* GaHf2Sb3 (space group P-4m2), face: (0 0 1), rich: Sb: r2SCAN+rVV10 (001) surface energy γ for the lowest-energy termination at the antimony-rich limit 0.86 J/m², work function Φ of the lowest-energy (001) surface termination at the Sb-rich limit 4.50 eV